r2SCAN predicts that TiTaSi (Ima2) has a theoretical band gap of 0.00 eV.
PBE predicts that W2SeTe3 (P3m1) (at p = 4.5 GPa) has a theoretical band gap of 0.40 eV.
HSE06@PBE predicts that In2AlP2Sb (I-4m2) ((001) biaxial strain, ε∥ = +1.5%, ε⊥ = 0) has a theoretical band gap of 0.75 eV.
GW (G0W0@PBE) gives MgZn2SeTe2 (P3m1) a theoretical band gap of 1.32 eV.
revPBE predicts that ScInYGaN4 (P2/m) has a theoretical band gap of 0.30 eV.
LDA gives BiSc2InN4 (P4/mmm) (-1% biaxial strain in the (001) plane) a theoretical band gap of 0.00 eV.
PBE0@PBE gives SrC2-II (uniaxially strained by -1% along [001]) a theoretical band gap of 4.27 eV.
LDA (VWN) gives InPbSe (R-3m) a theoretical band gap of 0.00 eV.